Simulation summary

At the r2SCAN meta-GGA level, Al3Zr5 (space group I4/mcm) shows an a-axis lattice constant of 11.06 Å, a c-axis lattice parameter of 5.389 Å, a density ρ of 5.410 g/cc and a mean nearest-neighbour distance of 2.845 Å. Experimentally, Al3Zr5 (I4/mcm) has a = 11.049, c = 5.396 Å (W5Si3 type). Experimentally, Al3Zr5 (phase not stated) has a density of 5.392 g/cm³ (X-ray density).

According to DFT (PBEsol), F3H6NiO3 (space group R3m) (remark: doubtful) has an a-axis lattice constant of 7.028 Å and a c-axis lattice parameter of 7.411 Å.

At the DFT (PBEsol) level, BaIn4Sb2 (space group C2/m) shows an a-axis lattice constant of 11.95 Å, a unit cell dimension b of 5.085 Å, a c-axis lattice parameter of 8.893 Å, a density ρ of 6.679 g/cc, a mean nearest-neighbour distance of 2.984 Å and a conventional unit cell angle β of 129.4 deg.

At the r2SCAN+rVV10 level, AlGa2N2Sb (space group P63mc) shows an a-axis lattice constant of 3.149 Å, a c-axis lattice parameter of 22.74 Å, a density ρ of 5.377 g/cc and a mean nearest-neighbour distance of 2.047 Å.

At the HSE06 hybrid DFT level, B2O6PtSr (space group R-3) ((0001) plane strained biaxially by -3.6%) shows an a-axis lattice constant of 4.681 Å, a c-axis lattice parameter of 17.69 Å, a density ρ of 5.941 g/cc, a mean nearest-neighbour distance of 1.539 Å, a shortest Pt–neighbor distance in the first coordination shell of 1.984 Å and a d_max from Pt to its first coordination shell of 1.984 Å.

According to r2SCAN meta-GGA, GaNOZn (space group Pca21) (+1.5% [100] uniaxial strain) has an a-axis lattice constant of 5.657 Å, a unit cell dimension b of 6.387 Å, a c-axis lattice parameter of 5.200 Å, a density ρ of 5.837 g/cc, a mean nearest-neighbour distance of 1.940 Å and a shortest Ga–neighbor distance in the first coordination shell of 1.923 Å.

At the HSE06 hybrid DFT level, Mg3N2 (space group P-3m1) shows an a-axis lattice constant of 3.412 Å, a c-axis lattice parameter of 5.644 Å, a density ρ of 2.945 g/cc, a mean nearest-neighbour distance of 2.118 Å, a shortest Mg–neighbor distance in the first coordination shell of 2.046 Å and a d_max from Mg to its first coordination shell of 2.405 Å. In experiments on Mg3N2 (cubic, Ia-3), the density is 2.71 g/cm³ (298 K).

According to HSE06 hybrid DFT, Ag4CdHgS4Se4Sn2 (space group P1) (P = 3 GPa) has an a-axis lattice constant of 7.258 Å, a unit cell dimension b of 7.293 Å, a c-axis lattice parameter of 8.169 Å, a density ρ of 5.896 g/cc, a mean nearest-neighbour distance of 2.469 Å and a shortest Sn–neighbor distance in the first coordination shell of 2.394 Å.

At the r2SCAN meta-GGA level, Hg2Te3Zn (space group P-3m1) shows an a-axis lattice constant of 4.213 Å, a c-axis lattice parameter of 10.40 Å, a density ρ of 8.820 g/cc and a mean nearest-neighbour distance of 2.950 Å.

According to r2SCAN+D3(BJ), Mo2S5Te3W2 (space group P3m1) has an a-axis lattice constant of 3.297 Å, a c-axis lattice parameter of 25.97 Å, a density ρ of 7.490 g/cc and a mean nearest-neighbour distance of 2.491 Å.

According to DFT (PBEsol), GeO4Si (space group C2221) ((010) plane strained biaxially by +0.5%) has an a-axis lattice constant of 7.111 Å, a unit cell dimension b of 7.072 Å, a c-axis lattice parameter of 7.049 Å, a density ρ of 3.086 g/cc, a mean nearest-neighbour distance of 1.649 Å and a shortest O–neighbor distance in the first coordination shell of 1.630 Å.

At the r2SCAN+D3(BJ) level, 6R-S2Ta ((0001) plane strained biaxially by -1.5%) shows an a-axis lattice constant of 3.291 Å, a c-axis lattice parameter of 35.90 Å, a density ρ of 7.250 g/cc, a mean nearest-neighbour distance of 2.453 Å, a shortest S–neighbor distance in the first coordination shell of 2.450 Å and a d_max from S to its first coordination shell of 2.459 Å. Measurements on unstrained S2Ta (6R, R3m) find a = 3.335, c = 35.85 Å. Measurements on unstrained S2Ta (β, hexagonal) find a density of 7.05 g/cm³.

At the HSE06 hybrid DFT level, CaS3Sn2 (space group P-3m1) shows an a-axis lattice constant of 4.095 Å, a c-axis lattice parameter of 10.10 Å, a density ρ of 4.230 g/cc, a mean nearest-neighbour distance of 2.887 Å, a shortest Ca–neighbor distance in the first coordination shell of 2.864 Å and a d_max from Ca to its first coordination shell of 2.864 Å.

At the r2SCAN meta-GGA level, AlNi5 (space group Pmmn) shows an a-axis lattice constant of 3.520 Å, a unit cell dimension b of 7.444 Å, a c-axis lattice parameter of 4.953 Å, a density ρ of 8.200 g/cc and a mean nearest-neighbour distance of 2.455 Å.

At the r2SCAN meta-GGA level, Sc2Hg3Sb4 (space group P-43m) shows an a-axis lattice constant of 6.599 Å, a density ρ of 6.812 g/cc, a mean nearest-neighbour distance of 2.854 Å, a shortest Sc–neighbor distance in the first coordination shell of 2.848 Å and a d_max from Sc to its first coordination shell of 2.866 Å.

At the r2SCAN+rVV10 level, C5Ge4Si (space group R3m) (P = 4 GPa) shows an a-axis lattice constant of 2.995 Å, a c-axis lattice parameter of 46.80 Å, a density ρ of 5.188 g/cc, a mean nearest-neighbour distance of 1.869 Å, a shortest Si–neighbor distance in the first coordination shell of 2.427 Å and a d_max from Si to its first coordination shell of 2.427 Å.